DFT (r2SCAN) predicts that NaCrTe2 (01-12) [P-3m1] has an ionization energy of 4.4 eV.
DFT (r2SCAN) gives rock-salt PbSe (100) [Fm-3m] an ionization energy of 4.6 eV.
DFT (r2SCAN) gives the (211) surface of GaTi2SbO8 [P2/c] an ionization energy of 7.3 eV.
DFT (r2SCAN) predicts that K3AsS4 (010) [Pnma] has an ionization energy of 4.4 eV.
DFT (r2SCAN) gives beta-Li3PO4 (110) an ionization energy of 6.2 eV.
r²SCAN+D4 predicts that AgSbSe2 (10-14) [R-3m] has an ionization energy of 4.3 eV.
DFT (r2SCAN) predicts that Sr2Mn2ZnAs2O2 (105) [I4/mmm] has an ionization energy of 3.5 eV.
r²SCAN+rVV10 gives Tl6Se2S (0001) [P-3] an ionization energy of 4.5 eV.
r²SCAN+rVV10 predicts that LiGeTe2 (100) [P2/m] has an ionization energy of 4.2 eV.
DFT (r2SCAN) predicts that the (001) surface of Li15Mn4O(PO4)3P4 [P-42m] has an ionization energy of 4.4 eV.
r²SCAN+U gives CuNiO2 (001) [I41/amd] an ionization energy of 5.1 eV.
DFT (r2SCAN) predicts that LaAg3Sc2O6 (11-20) [P63/mcm] has an ionization energy of 5.0 eV.
r²SCAN+rVV10 predicts that Rb2HfTeO6 (100) [Fm-3m] has an ionization energy of 4.7 eV.
r²SCAN+rVV10 predicts that Al2CS (0001) [P-3m1] has an ionization energy of 5.8 eV.
DFT (r2SCAN) gives MgAl2O4 (110) [I-4] an ionization energy of 6.9 eV.
DFT (r2SCAN) gives K5AgS2 (001) [I4/mcm] an ionization energy of 3.8 eV.
DFT (r2SCAN) gives the (110) surface of BiInO3 [Pna21] an ionization energy of 5.7 eV.
DFT (r2SCAN) gives NaPbSmO4 (110) [P4122] (remark: 4f levels left out) an ionization energy of 5.0 eV.
r²SCAN+rVV10 predicts that CrSeBr (0001) [P-3m1] has an ionization energy of 5.3 eV.
r²SCAN+rVV10 predicts that CuFeSi2N4 (010) [Pc] has an ionization energy of 4.8 eV.
DFT (r2SCAN) gives the (10-10) surface of Fe6Ta4O19 [P-31m] an ionization energy of 6.5 eV.
DFT (r2SCAN) gives Cs3Ag3Bi2 (100) [C2/m] an ionization energy of 2.1 eV.
DFT (r2SCAN) predicts that pyrite-type GeO2 (111) has an ionization energy of 7.7 eV.
DFT (r2SCAN) predicts that Ba(BF4)2 (311) [Fddd] has an ionization energy of 9.4 eV.
DFT (r2SCAN) gives LuSbO4 (11-1) [P2/c] an ionization energy of 7.2 eV.
DFT (r2SCAN) gives La2HfO5 (311) [C2/c] an ionization energy of 6.0 eV.
DFT (r2SCAN) gives KCuHfS3 (010) [Cmcm] an ionization energy of 2.0 eV.
DFT (r2SCAN) predicts that K3LiGe2Si2 (001) [Pnma] has an ionization energy of 2.4 eV.
r²SCAN+rVV10 predicts that LaMnAsTe (001) [Pmmn] has an ionization energy of 5.4 eV.
r²SCAN+U gives LuCuO3 (100) [Pnma] an ionization energy of 6.3 eV.
r²SCAN+rVV10 predicts that LiCuTe (001) [P4/nmm] has an ionization energy of 3.8 eV.
DFT (r2SCAN) predicts that the (112) surface of Cs4Sb2IBr2Cl9 [I-4m2] has an ionization energy of 5.3 eV.